| compound | space group | case | method | remark | result |
|---|---|---|---|---|---|
| Ta8C3N5 | Pmmm | ordered, space group Pmmm, 58% unlike pairs | LDA | - | density of states within about 0.4 eV of the Fermi energy 0.347 states/eV per atom |
| Cu2SnS3 | Cm | - | r²SCAN | - | density of states within about 0.4 eV of the Fermi energy 0.324 states/eV per atom |
| tungsten disulfide | Fd-3m | - | PBE | - | density of states within about 0.4 eV of the Fermi energy 0.518 states/eV per atom |
| Hf5Ge3 | P63/mcm | ε_biax = -1% in the (10-10) plane | AM05 | - | density of states within about 0.4 eV of the Fermi energy 0.481 states/eV per atom |
| Ti6Ni7Ga16 | Fm-3m | at 3 GPa | PBE | - | density of states within about 0.4 eV of the Fermi energy 0.427 states/eV per atom |
| Ta5Pt3Si8 | Pm | - | r²SCAN | - | density of states within about 0.4 eV of the Fermi energy 0.358 states/eV per atom |
| In2TaNb3Ge4Sb2 | I4mm | - | r2SCAN+rVV10 | - | density of states within about 0.4 eV of the Fermi energy 0.489 states/eV per atom |
| TiNb5C3N3 | Cm | -2.4% biaxial strain in the (010) plane | PBE | - | density of states within about 0.4 eV of the Fermi energy 0.381 states/eV per atom; strain energy E_s 24.04 meV atom⁻¹; average in-plane stress (tensile positive) -15.13 GPa |
| delta3-molybdenum mononitride | - | initial space group P63mc | PBEsol | - | density of states within about 0.4 eV of the Fermi energy 0.404 states/eV per atom |
| cubic rubidium copper trifluoride | - | - | PBE | - | density of states within about 0.4 eV of the Fermi energy 0.370 states/eV per atom |
| WReS2Te2 | Pmn21 | - | LAK | - | density of states within about 0.4 eV of the Fermi energy 0.246 states/eV per atom |
| niobium carbide | P63mc | - | WC | - | density of states within about 0.4 eV of the Fermi energy 0.514 states/eV per atom |
| Mo3ReS6Se2 | P3m1 | - | r²SCAN | doubtful | density of states within about 0.4 eV of the Fermi energy 0.217 states/eV per atom; near-E_F spin polarization 43.59 % |
| Ta6AlSnC4 | P-6m2 | - | PBEsol+SOC | - | density of states within about 0.4 eV of the Fermi energy 0.348 states/eV per atom |
| cubic palladium diselenide | - | (111)-plane biaxial strain: +1.6%, cell clamped out of plane | r2SCAN+rVV10 | - | density of states within about 0.4 eV of the Fermi energy 0.559 states/eV per atom |
| Nb5C6 | P63/mcm | - | r²SCAN | - | density of states within about 0.4 eV of the Fermi energy 0.319 states/eV per atom |
| CoNi3Ge2Si2 | Pmm2 | uniaxially strained by -1.2% along [010] | r²SCAN | - | density of states within about 0.4 eV of the Fermi energy 0.348 states/eV per atom; σ (uniaxial, tension positive) 0.003 GPa |
| LiCu3In2 | P-3m1 | - | PBE | - | density of states within about 0.4 eV of the Fermi energy 0.374 states/eV per atom |
| TaSiC2 | P3m1 | - | PBE | - | density of states within about 0.4 eV of the Fermi energy 0.356 states/eV per atom |
| MnFe2Co2Ni7 | Pmmm | - | PBE | - | density of states within about 0.4 eV of the Fermi energy 0.877 states/eV per atom; near-E_F spin polarization -36.39 %; maximum site-projected spin moment 3.199 μ_B |
| FeZn13 | C2/m | - | SCAN | - | density of states within about 0.4 eV of the Fermi energy 0.277 states/eV per atom |
| Zr2CN | P4/mmm | ordered, space group P4/mmm, 22% unlike pairs | PBEsol | - | density of states within about 0.4 eV of the Fermi energy 0.260 states/eV per atom |
| Ga3V3N8 | P-6 | ε_biax = +2% in the (0001) plane | PBE | doubtful | density of states within about 0.4 eV of the Fermi energy 0.156 states/eV per atom |
| ZnNi2O4 | Imma | - | PBEsol | - | density of states within about 0.4 eV of the Fermi energy 0.566 states/eV per atom; near-E_F spin polarization 16.26 %; maximum site-projected spin moment 0.977 μ_B |